Simulation summary

[PBEsol] Ti3TaRu2 in No. 123: density of states within about 0.4 eV of the Fermi level = 0.647 states/eV per atom
[HSE06] boron carbide (B13C2), Ga(B) center (next to 5 B and 1 C), 1 in 52: substitution energy = 2.02 eV